PBE0@PBE predicts that Y2GaAlN4 [#156] has a calculated smallest direct gap of 3.642 eV. rSCAN predicts that In2Ga2AsPSb2 [#6] (remark: doubtful: the gap is so narrow that the bands may be crossed or inverted) has a calculated smallest direct gap of 0.087 eV. r2SCAN gives HfSi5N8 [#166] a calculated smallest direct gap of 2.484 eV. HSEsol gives NaLiTe2 [#194] a calculated smallest direct gap of 0.777 eV.